Simulation summary

We ran DFT (r2SCAN) on K$_2$Al$_2$O$_7$H$_6$ (space group Aea2, No. 41) and found that its shear modulus of elasticity is 16.3 GPa, its modulus of elasticity is 42.1 GPa, its Poisson's ratio ν is 0.29, its density is 2.19 g/cc, its modulus of hydrostatic compression is 33.5 GPa and its universal elastic anisotropy index is 1.4. In the lab, K2Al2O7H6 (phase not stated) shows a density of 2.13 g/cm³ (298 K).

We ran DFT (r2SCAN) on NaLi3TiS4 (space group P-43m) and found that its Ti 3d electron count per atom (filled states) is 2.7, its S 3p electron count per atom (filled states) is 5.0 and its band center ε_3p − E$_{VBM}$ of occupied S states is -1.35 eV.

When Ag$_2$Pt$_3$Pd$_3$ (space group C2/m, No. 12) is calculated with DFT (r2SCAN) (remark: metallic, and in good metals electrons carry most of the heat), the B/G is 3.66, the compressional wave velocity is 4.13 km/s, the sound velocity v$_T$ (shear mode) is 1.85 km/s, the average elastic wave velocity v$_m$ is 2.08 km/s, the Debye temperature is 248 K and the glass limit of κ$_{lat}$ is 0.70 W/(m·K).

When Au$_2$Pd$_7$Sr$_3$ (space group R$\bar{3}$m, No. 166) is calculated with DFT (r2SCAN), the unscreened free-carrier plasma energy ħω_p is 2.87 eV, the minimum unscreened plasma energy over polarizations is 2.72 eV, the plasmonic figure of merit −ε′/ε″ at 633 nm is 0.19, the opaque-surface solar absorptance α$_{sol}$ is 44 %, the visible light transmission (VLT) through a 10 nm film is 26 % and the spectral width of the indefinite-permittivity range is 0.00 eV.